Within r²SCAN with independent particles and HSE06's gap, C2Li2O4 (P-1) (gap: HSE06, wavelength: 589, thickness: 500) is found to have an IPA optical dielectric constant of 2.59.

calcium zinc hydride (Ca2ZnH6) (Fm-3m) (gap: HSE06, wavelength: 589, thickness: 500) was studied in r²SCAN with independent particles and HSE06's gap, where its IPA optical dielectric constant equals 5.34.

Within r²SCAN with independent particles and HSE06's gap, Hf(AsO4)Cl (P4/nmm) (gap: HSE06, wavelength: 589, thickness: 500) is found to have an IPA optical dielectric constant of 3.16.

Within r²SCAN with independent particles and HSE06's gap, zinc beryllium sulfide (ZnBeS2) (I-42d) (gap: HSE06, wavelength: 589, thickness: 500) is found to have an IPA optical dielectric constant of 5.15.

Within r²SCAN+rVV10 with independent particles and HSE06's gap, AgBPb2S4 (I-42m) (gap: HSE06, wavelength: 589, thickness: 500) is found to have an IPA optical dielectric constant of 12.23.

HHfNO (Pnma) (gap: HSE06, wavelength: 589, thickness: 500) was studied in r²SCAN+D4 with independent particles and HSE06's gap, where its IPA optical dielectric constant equals 4.86.

As2O3 (Fdd2) (gap: HSE06, wavelength: 589, thickness: 500) was studied in r²SCAN+rVV10 with independent particles and HSE06's gap, where its IPA optical dielectric constant equals 3.35.

EuSO4 (I41/a) (gap: HSE06, wavelength: 589, thickness: 500) was studied in r²SCAN+rVV10 with independent particles and HSE06's gap, where its IPA optical dielectric constant equals 3.05.